monoclinic W₂Mo₂Se₃Te₅ (space group Cm, no. 8), at 8 GPa
functional: rev-vdW-DF2
remark: doubtful
average electron effective mass: 0.40 mₑ

tetragonal TiRu₄Al₃ (space group P4/mmm, no. 123)
functional: MS2
mean atomic volume: 13 Å3/atom

trigonal Cr₄Zn₂CO (space group P3̄m1, no. 164)
functional: PBEsol
remark: not the ground state; doubtful
softest optical mode frequency at q = 0 (negative if unstable): 87.32 cm⁻¹

cubic RuCuP (space group F4̄3m, no. 216), on the lattice of RuPtP
functional: PBEsol
c44: 56.31 GPa
polycrystalline Poisson's ratio ν (Hill average): 0.338
longitudinal wave speed cL in a polycrystal: 5.368 km/s
vt (polycrystal): 2.655 km/s
θD from the mean sound velocity: 365.6 K

Ti4GaC3 (space group P63/mmc), -1% biaxial strain in the (0001) plane
functional: r²SCAN
near-Fermi-level density of states (DOS, window half-width ≈ 0.4 eV): 0.248 states/eV per atom
E_strained − E_unstrained: 3.558 meV atom⁻¹
direction-averaged in-plane stress σip (positive for tension): -4.761 GPa

monoclinic CuV₃O₈ (space group C2/m, no. 12), +1% biaxial strain in the (010) plane
functional: PBEsol
remark: doubtful
E_strained − E_unstrained: 0.569 meV atom⁻¹
direction-averaged in-plane stress σip (positive for tension): 0.735 GPa

tetragonal Ca₅PdAg₄ (space group P4/mmm, no. 123), +0.5% uniaxial strain along [100]
functional: PBEsol
near-Fermi-level density of states (DOS, window half-width ≈ 0.2 eV): 0.593 states/eV per atom
E_strained − E_unstrained: 0.106 meV atom⁻¹
axial stress under uniaxial loading (tensile positive): 0.191 GPa

tetragonal Ni₅Pd (space group P4/mmm, no. 123)
functional: PBEsol
softest optical mode frequency at q = 0 (negative if unstable): 100.7 cm⁻¹

cubic Lu₃GaO (space group Pm3̄m, no. 221)
functional: TM
mean atomic volume: 19 Å3/atom

tetragonal Y₂CoPdC (space group P4/mmm, no. 123), +2% biaxial strain in the (001) plane
functional: HSE06
near-Fermi-level density of states (DOS, window half-width ≈ 0.2 eV): 0.335 states/eV per atom

tetragonal YCoIn₅ (space group P4/mmm, no. 123), +2.4% uniaxial strain along [001], other dimensions held
functional: r²SCAN
R(589 nm): 65.83 %
refractive index at 589 nm: 3.804
imaginary part of the refractive index at 589 nm: 4.631
refractive index at 193 nm: 0.790
imaginary part of the refractive index at 193 nm: 2.252

rhombohedral NiCu₆ (space group R3̄, no. 148)
functional: optB88-vdW
remark: doubtful: it includes the strain energy of another functional's geometry
formation energy: 0.0 eV per atom

monoclinic C₁₀Cl₄N₄S₄ (space group P2₁/c, no. 14)
functional: r²SCAN+D3(BJ)
remark: without LO-TO splitting
highest-frequency Γ mode without LO–TO splitting: 1533 cm⁻¹

rhombohedral Na₃ScCl₆ (space group R3̄, no. 148), on the lattice of Na3LuCl6
functional: HSE06
calculated bandgap: 5.8 eV

ZnFe3S4 (space group P-43m)
functional: PBEsol
remark: not the ground state; doubtful
incompressibility: 83 GPa

MgZr2Pt9 (space group P4/mmm), +1% biaxial strain in the (110) plane
functional: HSE06
mean atomic volume: 16 Å3/atom